{"formula": "fcc copper", "case": "Pd_{Cu} center, 1-in-27 replacement", "xc": "PBEsol", "substitution energy [eV]": -0.4}
{"formula": "W2MoVS8", "sg": "Pmm2", "case": "neutral vanadium-on-W antisite defect (site 1 of 2), 24-atom supercell", "xc": "PBE+D3(BJ)", "remark": "doubtful", "density of states within about 0.4 eV of the Fermi level [states/eV per atom]": 0.359}